Compound, Space group, System, Method, Remark, Surface energy γ [J m-2]
KAsF6, C2/m, "(001) surface, 12.6 Å film", SevenNet-0 (machine-learned potential), -, 0.02
tetragonal SrCuGe, I4_1md, "(110) facet, 6.1 Å thick film", r²SCAN+D3(BJ), -, 1.05
tetragonal YScSn, P4/nmm, "(100) facet, 10.9 Å thick film", PBEsol, -, 1.36
monoclinic FeNiB2, P2_1/m, "(010) facet, 9.0 Å thick film", r2SCAN, doubtful: it includes the strain energy of another functional's geometry, 2.75